First-principles data

Formula; Symmetry; Functional; Result
LaRhSn5; P4/mmm, No. 123; r2SCAN; "CIELAB lightness L* 84; CIELAB a* 0.00; b* coordinate in CIELAB colour space 2; CIE 1976 a,b chroma 2"
BaWN3; P1; r2SCAN; "shortest N–N distance 1.35 angstrom; nearest-neighbour W–N distance 1.76 angstrom; nearest-neighbour Ba–N distance 2.65 angstrom"
AgPt12Sb3; P4/mmm, No. 123; r2SCAN; "Re(ε) at 633 nm 11; imaginary relative permittivity (2nk) at 633 nm 37"
Au3BiSr2Zn4; P-4m2, No. 115; r2SCAN; "occupation n_5d per Au atom 9.8; centre of gravity of the occupied Au 5d states with respect to the Fermi energy -4.82 eV; occupation n_3d per Zn atom 10; centre of gravity of the occupied Zn 3d states with respect to the Fermi energy -7.60 eV; occupation n_6s per Bi atom 1.9; centre of gravity of the occupied Bi 6s states with respect to the Fermi energy -11.39 eV"
Cs2CeCd3F12; R-3m; r2SCAN; E_f -3.0 eV atom⁻¹
Br2CdSe6; C2/m, No. 12; r²SCAN+rVV10; "mdh* 4.6 mₑ; NV (300 K) 2.4e+20 cm⁻³; energy separation ΔE to the next valence band 0.33 eV"
SrTm2O4; Pnma; r2SCAN; "shear modulus 77.2 GPa; modulus of elasticity 195 GPa; Poisson's ratio (μ) 0.26; mass density 8.31 g/cm^3; incompressibility K 133 GPa; elastic anisotropy (universal index) 0.14"
MgGaAlS4; I-4; r²SCAN shifted to the HSE06 gap; "threshold energy for direct absorption of 1 per micrometer 4.29 eV; calculated offset of the absorption onset above the band gap 0.06 eV; threshold energy for direct absorption of 10 per micrometer 4.74 eV; direct-transition absorption coefficient α(589 nm) 0.00 per μm; ideal solar cell efficiency η (thickness L = 0.5 μm, direct absorption) 0.0 %"